- amorphous Ga-Zn oxide (Ga:Zn = 2:1), O atom (bonded to 2 Ga and 2 Zn at 1.86 to 2.14 Å), defect-free, quenched sample 5: LAK on r2SCAN geometries (remark: such values missed their lab check; a learned potential made the glass) ¹⁷O quadrupole coupling constant (C_Q) 1.60 MHz
- amorphous In-Ga-O with In:Ga = 1:1, O atom (bonded to 2 In and 1 Ga; 2.60 Å from the defect) at interstitial H (charge -1; as H on metal; nearest metals Ga at 1.5 Å, In at 2.3 Å, Ga at 3.2 Å, In at 3.3 Å and Ga at 3.3 Å): LAK on r2SCAN geometries (remark: such values missed their lab check; a learned potential made the glass; usually not the lowest form at this charge) ¹⁷O quadrupole coupling constant (C_Q) 5.49 MHz
- amorphous Ga-Zn-O with Ga:Zn = 1:5, O atom (bonded to 1 Ga and 2 Zn; 2.77 Å from the defect) at an O vacancy with one H 2.3 Å away (charge -1; as H on metal; the missing O was bonded to 1 Ga and 3 Zn; the metals nearest to the vacant site are Zn at 1.3 Å, Ga at 1.5 Å, Zn at 2.0 Å, Zn at 2.4 Å and Zn at 3.5 Å): HSE06 on r2SCAN geometries (remark: such values missed their lab check; a learned potential made the glass; metals trap two of the electrons, and in HSE06 such forms are almost never as stable as charge +1) ¹⁷O quadrupole coupling constant (C_Q) 4.74 MHz
- amorphous In-Ga-O with In:Ga = 1:2, O atom (bonded to 3 Ga; 3.90 Å from the defect) at an O vacancy with two H 3.5 and 4.1 Å away (charge 0; as two H on metals; the missing O was bonded to 1 In and 2 Ga; the metals nearest to the vacant site are Ga at 2.0 Å, In at 2.0 Å, Ga at 2.3 Å, In at 3.0 Å and In at 3.5 Å): LAK on r2SCAN geometries (remark: such values missed their lab check; a learned potential made the glass) ¹⁷O quadrupole coupling constant (C_Q) 6.27 MHz
- amorphous In-Zn-O with In:Zn = 1:2, O atom (bonded to 1 In and 3 Zn; 3.46 Å from the defect) at interstitial H (charge +1; as a hydroxyl; nearest metals Zn at 2.4 Å, Zn at 2.5 Å, Zn at 2.5 Å, In at 2.6 Å and Zn at 2.6 Å): LAK on r2SCAN geometries (remark: such values missed their lab check; a learned potential made the glass) ¹⁷O quadrupole coupling constant (C_Q) -2.13 MHz
- amorphous In-Ga-Zn oxide (In:Ga:Zn = 2:1:3), O atom (bonded to 2 In and 1 Zn; 3.79 Å from the defect) at interstitial H (charge -1; as a hydroxyl; nearest metals Zn at 2.4 Å, Zn at 2.5 Å, Ga at 2.5 Å, In at 2.8 Å and Ga at 3.0 Å): r²SCAN (remark: such values missed their lab check; a learned potential made the glass; metals trap two of the electrons, and in HSE06 such forms are almost never as stable as charge +1; includes a lasting rearrangement of the glass) ¹⁷O quadrupole coupling constant (C_Q) 5.16 MHz, quadrupolar asymmetry parameter ηQ 0.35
- amorphous In-Ga-Zn oxide (In:Ga:Zn = 5:1:6), O atom (bonded to 3 In and 1 Zn; 3.05 Å from the defect) at an O vacancy holding one H (charge -1; as H on metal; the missing O was bonded to 3 In and 1 Zn; nearest metals Zn at 1.7 Å, In at 1.9 Å, In at 2.7 Å, Zn at 3.1 Å and In at 3.2 Å): LAK on r2SCAN geometries (remark: such values missed their lab check; a learned potential made the glass; metals trap two of the electrons, and in HSE06 such forms are almost never as stable as charge +1; the sign means little, as η is near 1) ¹⁷O quadrupole coupling constant (C_Q) -1.30 MHz
- amorphous Ga-Zn-O with Ga:Zn = 1:1, O atom (bonded to 1 Ga and 2 Zn at 1.82 to 1.95 Å) (the lower in coupling of 2 such), defect-free, quenched sample 6: LAK on r2SCAN geometries (remark: such values missed their lab check; a learned potential made the glass) ¹⁷O quadrupole coupling constant (C_Q) 5.21 MHz
- amorphous In-Zn-O with In:Zn = 5:1, O atom (of a hydroxyl; neighbours In at 2.24 Å (which has 6 O), In at 2.37 Å (6 O), In at 2.46 Å (6 O); H at 0.971 Å; 0.97 Å from the defect) at interstitial H (charge +1; as a hydroxyl; nearest metals In at 2.7 Å, Zn at 2.7 Å, In at 2.8 Å, In at 2.9 Å and In at 3.2 Å): HSE06 on r2SCAN geometries (remark: such values missed their lab check; a learned potential made the glass; includes a lasting rearrangement of the glass) ¹⁷O quadrupole coupling constant (C_Q) -6.73 MHz, quadrupolar asymmetry parameter ηQ 0.32
- amorphous In-Zn oxide (In:Zn = 1:5), O atom (bonded to 1 In and 3 Zn; 3.65 Å from the defect) at interstitial H (charge -1; as H on metal; nearest metals Zn at 1.7 Å, Zn at 1.7 Å, Zn at 2.9 Å, Zn at 3.1 Å and Zn at 3.2 Å): LAK on r2SCAN geometries (remark: such values missed their lab check; a learned potential made the glass; usually not the lowest form at this charge) ¹⁷O quadrupole coupling constant (C_Q) -2.56 MHz
- amorphous indium gallium zinc oxide with an atomic ratio of In:Ga:Zn = 3:2:1, O atom (bonded to 2 In and 1 Ga at 1.82 to 2.18 Å), defect-free, quenched sample 8: r2SCAN with semicore states (remark: such values missed their lab check; a learned potential made the glass) ¹⁷O quadrupole coupling constant (C_Q) 5.23 MHz
- amorphous In-Zn-O with In:Zn = 2:1, O atom (of a hydroxyl; neighbours Zn at 1.96 Å (which has 4 O), Zn at 1.97 Å (4 O), In at 2.46 Å (5 O); H at 0.973 Å; 0.97 Å from the defect) at interstitial H (charge -1; as a hydroxyl; nearest metals Zn at 2.3 Å, Zn at 2.4 Å, Zn at 2.7 Å, In at 2.7 Å and In at 3.0 Å): LAK on r2SCAN geometries (remark: such values missed their lab check; a learned potential made the glass; it may ionize in a larger cell; metals trap two of the electrons, and in HSE06 such forms are almost never as stable as charge +1) ¹⁷O quadrupole coupling constant (C_Q) -6.41 MHz, quadrupolar asymmetry parameter ηQ 0.24
- amorphous In-Ga oxide (In:Ga = 1:5), O atom (bonded to 1 In and 2 Ga; 2.89 Å from the defect) at an O vacancy (charge 0; the missing O was bonded to 3 Ga; nearest metals Ga at 1.4 Å, Ga at 1.6 Å, Ga at 2.8 Å, Ga at 3.2 Å and Ga at 3.4 Å): HSE06 on r2SCAN geometries (remark: such values missed their lab check; a learned potential made the glass; the sign means little, as η is near 1) ¹⁷O quadrupole coupling constant (C_Q) 4.88 MHz
- amorphous Ga-Zn-O with Ga:Zn = 5:1, O atom (neighbours Ga at 1.80 Å (which has 4 O), Ga at 1.84 Å (3 O); 3.79 Å from the defect) at an O vacancy holding one H (charge -1; as H on metal; the missing O was bonded to 3 Ga; nearest metals Ga at 1.9 Å, Ga at 2.0 Å, Ga at 2.5 Å, Ga at 2.9 Å and Zn at 3.0 Å): HSE06 on r2SCAN geometries (remark: such values missed their lab check; a learned potential made the glass; metals trap two of the electrons; includes a lasting rearrangement of the glass) ¹⁷O quadrupole coupling constant (C_Q) 5.43 MHz, quadrupolar asymmetry parameter ηQ 0.86
- amorphous In-Ga-O with In:Ga = 2:1, O atom (bonded to 3 In and 1 Ga; to 2 In and 1 Ga without the defect; 2.90 Å from the defect) at an O vacancy holding one H (charge +1; as H on metal; the missing O was bonded to 2 In and 2 Ga; nearest metals Ga at 1.8 Å, Ga at 2.6 Å, In at 2.7 Å, Ga at 3.5 Å and Ga at 3.5 Å): r²SCAN (remark: such values missed their lab check; a learned potential made the glass; includes a lasting rearrangement of the glass) ¹⁷O quadrupole coupling constant (C_Q) 2.57 MHz, quadrupolar asymmetry parameter ηQ 0.89
- amorphous In-Ga oxide (In:Ga = 3:1), O atom (bonded to 3 In and 1 Ga; 2.95 Å from the defect) at an O vacancy (charge +2; the missing O was bonded to 2 In and 2 Ga; nearest metals Ga at 2.3 Å, In at 2.3 Å, Ga at 2.4 Å, In at 2.6 Å and Ga at 3.4 Å): HSE06 on r2SCAN geometries (remark: such values missed their lab check; a learned potential made the glass; includes a lasting rearrangement of the glass) ¹⁷O quadrupole coupling constant (C_Q) 3.43 MHz
- amorphous In-Zn-O with In:Zn = 1:1, O atom (bonded to 4 In; 3.68 Å from the defect) at an O vacancy holding one H (charge +1; as H on metal; the missing O was bonded to 2 In and 2 Zn; nearest metals Zn at 1.9 Å, In at 2.1 Å, Zn at 2.6 Å, In at 3.0 Å and In at 3.6 Å): LAK on r2SCAN geometries (remark: such values missed their lab check; a learned potential made the glass) ¹⁷O quadrupole coupling constant (C_Q) -2.32 MHz
- amorphous indium gallium zinc oxide with an atomic ratio of In:Ga:Zn = 3:1:1, O atom (bonded to 2 In and 1 Zn; 3.88 Å from the defect) at an O vacancy (charge +2; the missing O was bonded to 3 In and 1 Zn; nearest metals In at 2.2 Å, In at 2.4 Å, Zn at 2.7 Å, In at 2.7 Å and Zn at 2.9 Å): LAK on r2SCAN geometries (remark: such values missed their lab check; a learned potential made the glass) ¹⁷O quadrupole coupling constant (C_Q) 5.59 MHz
- amorphous indium gallium zinc oxide with an atomic ratio of In:Ga:Zn = 2:1:1, O atom (bonded to 3 In at 2.12 to 2.20 Å), defect-free, quenched sample 8: LAK on r2SCAN geometries (remark: such values missed their lab check; a learned potential made the glass) ¹⁷O quadrupole coupling constant (C_Q) 4.49 MHz
- glassy Ga2O3, O atom (neighbours Ga at 1.81 Å (which has 4 O), Ga at 1.85 Å (5 O), Ga at 1.96 Å (3 O); 2.5 Å from the defect) at an O vacancy (charge 0; the missing O was bonded to 2 Ga; nearest metals Ga at 1.4 Å, Ga at 1.6 Å, Ga at 2.7 Å, Ga at 3.6 Å and Ga at 3.6 Å): r²SCAN (remark: such values missed their lab check; a learned potential made the glass) ¹⁷O quadrupole coupling constant (C_Q) 6.78 MHz, quadrupolar asymmetry parameter ηQ 0.37
- amorphous In-Ga-Zn oxide (In:Ga:Zn = 1:4:1), O atom (bonded to 1 In, 2 Ga and 1 Zn at 1.88 to 2.19 Å), defect-free, quenched sample 7: r2SCAN with semicore states (remark: such values missed their lab check; a learned potential made the glass) ¹⁷O quadrupole coupling constant (C_Q) -3.00 MHz
- amorphous indium gallium zinc oxide with an atomic ratio of In:Ga:Zn = 4:1:1, O atom (bonded to 3 In and 1 Zn at 2.04 to 2.36 Å), defect-free, quenched sample 6: r2SCAN with semicore states (remark: such values missed their lab check; a learned potential made the glass) ¹⁷O quadrupole coupling constant (C_Q) 3.44 MHz
- amorphous indium gallium zinc oxide with an atomic ratio of In:Ga:Zn = 2:3:1, O atom (bonded to 2 In, 1 Ga and 1 Zn; 2.90 Å from the defect) at an O vacancy holding one H (charge -1; as H on metal; the missing O was bonded to 3 In and 1 Ga; nearest metals Ga at 2.0 Å, In at 2.3 Å, In at 2.3 Å, In at 2.4 Å and Ga at 2.8 Å): r²SCAN (remark: such values missed their lab check; a learned potential made the glass; it may ionize in a larger cell; metals trap two of the electrons, and in HSE06 such forms are almost never as stable as charge +1; includes a lasting rearrangement of the glass) ¹⁷O quadrupole coupling constant (C_Q) 3.40 MHz, quadrupolar asymmetry parameter ηQ 0.75
- amorphous indium gallium zinc oxide with an atomic ratio of In:Ga:Zn = 1:3:2, O atom (bonded to 2 Ga and 1 Zn at 1.83 to 1.93 Å), defect-free, quenched sample 6: r2SCAN with semicore states (remark: such values missed their lab check; a learned potential made the glass) ¹⁷O quadrupole coupling constant (C_Q) 5.37 MHz